Computed values

## amorphous In-Zn oxide (In:Zn = 1:3), Zn atom (bonded to 4 O; 3.23 Å from the defect) at interstitial H (charge -1; as H on metal; nearest metals Zn at 1.7 Å, Zn at 1.7 Å, Zn at 2.6 Å, In at 3.0 Å and Zn at 3.1 Å)
HSE06 on r²SCAN geometries results
remark: such values missed their lab check; a learned potential made the glass; usually not the lowest form at this charge; includes a lasting rearrangement of the glass
⁶⁷Zn NMR quadrupolar coupling parameter C_Q: 21.4 MHz

## amorphous InGaZnO4 of low density (4.75 g/cm³), Zn atom (bonded to 4 O; 3.37 Å from the defect) at interstitial H (charge -1; as H on metal; nearest metals Ga at 1.6 Å, Zn at 2.4 Å, Ga at 3.3 Å, Zn at 3.4 Å and Zn at 3.5 Å)
r²SCAN results
remark: such values missed their lab check; a learned potential made the glass; usually not the lowest form at this charge
⁶⁷Zn NMR quadrupolar coupling parameter C_Q: -24.5 MHz
electric field gradient asymmetry parameter: 0.44

## amorphous 1:1:4 indium-gallium-zinc oxide, Zn atom (neighbours O at 1.89, 1.91 and 1.92 Å; nearest metal Zn at 2.85 Å; 2.32 Å from the defect) at an O vacancy (charge +2; the missing O was bonded to 1 In, 1 Ga and 1 Zn; nearest metals In at 2.2 Å, Zn at 2.3 Å, Ga at 2.8 Å, Zn at 3.1 Å and Zn at 3.4 Å)
LAK on r²SCAN geometries results
remark: such values missed their lab check; a learned potential made the glass
⁶⁷Zn NMR quadrupolar coupling parameter C_Q: 52.6 MHz
electric field gradient asymmetry parameter: 0.12

## amorphous 1:1:2 indium-gallium-zinc oxide, Zn atom (bonded to 3 O; to 4 O without the defect; 3.23 Å from the defect) at an O vacancy (charge 0; the missing O was bonded to 1 In, 1 Ga and 2 Zn; nearest metals Zn at 1.6 Å, In at 1.9 Å, Zn at 2.3 Å, Ga at 2.5 Å and Zn at 3.2 Å)
HSE06 on r²SCAN geometries results
remark: such values missed their lab check; a learned potential made the glass; it may ionize in a larger cell; includes a lasting rearrangement of the glass
⁶⁷Zn NMR quadrupolar coupling parameter C_Q: 52.1 MHz

## amorphous 1:3:2 indium-gallium-zinc oxide, Zn atom (bonded to 2 O and 1 H; to 3 O without the defect; 1.51 Å from the defect) at an O vacancy holding one H (charge -1; as H on metal; the missing O was bonded to 1 In, 1 Ga and 1 Zn; nearest metals Zn at 1.5 Å, Ga at 1.6 Å, In at 2.4 Å, Ga at 3.1 Å and Zn at 3.3 Å)
HSE06 on r²SCAN geometries results
remark: such values missed their lab check; a learned potential made the glass; the structure isn't a minimum in HSE06; metals trap two of the electrons, and in HSE06 such forms are almost never as stable as charge +1; the sign means little, as η is near 1
⁶⁷Zn NMR quadrupolar coupling parameter C_Q: -17.4 MHz

## amorphous 1:3:6 indium-gallium-zinc oxide, Zn atom (bonded to 4 O; 2.43 Å from the defect) at interstitial H (charge -1; as a hydroxyl; nearest metals Zn at 2.4 Å, Zn at 2.4 Å, Zn at 2.6 Å, Ga at 2.7 Å and Ga at 2.8 Å)
r²SCAN results
remark: such values missed their lab check; a learned potential made the glass; metals trap two of the electrons, and in HSE06 such forms are almost never as stable as charge +1; includes a lasting rearrangement of the glass
⁶⁷Zn NMR quadrupolar coupling parameter C_Q: 24.5 MHz
electric field gradient asymmetry parameter: 0.36

## amorphous 2:2:1 indium-gallium-zinc oxide, Zn atom (bonded to 4 O; 2.84 Å from the defect) at interstitial H (charge -1; as a hydroxyl; nearest metals Zn at 2.5 Å, Ga at 2.5 Å, In at 2.8 Å, Zn at 2.8 Å and In at 3.0 Å)
LAK on r²SCAN geometries results
remark: such values missed their lab check; a learned potential made the glass; metals trap two of the electrons, and in HSE06 such forms are almost never as stable as charge +1
⁶⁷Zn NMR quadrupolar coupling parameter C_Q: 21.2 MHz

## amorphous 3:1:1 indium-gallium-zinc oxide, Zn atom (bonded to 4 O at 1.90 to 2.13 Å), defect-free, quenched sample 3
HSE06 on r²SCAN geometries results
remark: such values missed their lab check; a learned potential made the glass; the sign means little, as η is near 1
⁶⁷Zn NMR quadrupolar coupling parameter C_Q: 33.2 MHz

## amorphous In-Zn oxide (In:Zn = 1:5), Zn atom (bonded to 4 O at 1.92 to 2.13 Å) (the lower in coupling of 2 such), defect-free, quenched sample 2
HSE06 on r²SCAN geometries results
remark: such values missed their lab check; a learned potential made the glass
⁶⁷Zn NMR quadrupolar coupling parameter C_Q: -19.4 MHz

## amorphous 2:1:2 indium-gallium-zinc oxide, Zn atom (bonded to 4 O at 1.88 to 2.04 Å), defect-free, quenched sample 2
HSE06 on r²SCAN geometries results
remark: such values missed their lab check; a learned potential made the glass
⁶⁷Zn NMR quadrupolar coupling parameter C_Q: -23.5 MHz

## amorphous In-Ga-Zn oxide (In:Ga:Zn = 3:1:2), Zn atom (bonded to 4 O at 1.90 to 2.00 Å), defect-free, quenched sample 7
HSE06 on r²SCAN geometries results
remark: such values missed their lab check; a learned potential made the glass
⁶⁷Zn NMR quadrupolar coupling parameter C_Q: 16.6 MHz

## amorphous In-Zn oxide (In:Zn = 1:1), Zn atom (bonded to 4 O; 2.75 Å from the defect) at interstitial H (charge +1; as a hydroxyl; nearest metals Zn at 2.3 Å, Zn at 2.5 Å, In at 2.7 Å, Zn at 2.7 Å and In at 2.9 Å)
HSE06 on r²SCAN geometries results
remark: such values missed their lab check; a learned potential made the glass; includes a lasting rearrangement of the glass
⁶⁷Zn NMR quadrupolar coupling parameter C_Q: -23.0 MHz